Ga4Al2P4SbAs (Cmmm) / SevenNet-l3i5 (machine-learned potential) (remark: doubtful: the cell and its end members may not have kept one structure) / ΔE_mix vs. I4/mmm Ga2AlP2As and I4/mmm Ga2AlP2Sb 10.27 meV per atom